compound; space group; theory; E_f [eV/atom]
AuPS4; C2/c; DFT (r2SCAN); -0.21
GdKO2; R-3m; DFT (r2SCAN); -2.92
PbCs2BrF6; C2/m; r2SCAN+rVV10; -2.39
ZrHfBr4; P21/m; r2SCAN+rVV10; -1.41
tripotassium tetrathiovanadate (K3VS4); I-43m; DFT (r2SCAN); -1.34
MnBaSb2; I4/mmm; DFT-PBE; -0.54
CdNaCsTe2; Cccm; HSEsol; -0.96
LiSr3LaFeO8; Amm2; r2SCAN+U; -2.59